Simulation summary

Crystal	Symmetry	System	Theory	Remark	Defect–dislocation binding energy at midgap EF, q = -1 at the core and q = 0 in the bulk, positive for attraction [eV]
Si	Fd-3m	Au on Si's site at the 30° Shockley partial, Burgers vector 1/6⟨112⟩, line along ⟨110⟩, glide plane (111), core structure: glide set, with its core atoms paired along the line, one defect per 15.4 Å of line	HSE06 on r2SCAN geometries	the same calculation in r2SCAN missed its lab check; may be wrong, to judge by measurements	1.52